DFT results

| Compound | Space group | Theory | Remark | Result | lab value |
|---|---|---|---|---|---|
| wurtzite MgSe | P63mc | r2SCAN | - | shear modulus (Hill average) 17.46 GPa; Young's modulus (Hill average) 46.96 GPa; elastic constant C11 75.69 GPa; elastic constant C12 42.03 GPa; elastic constant C13 35.35 GPa | - |
| alpha-chromium metal | - | PBE | doubtful | bulk modulus 262 GPa | bulk modulus 160.1 GPa (293 K) |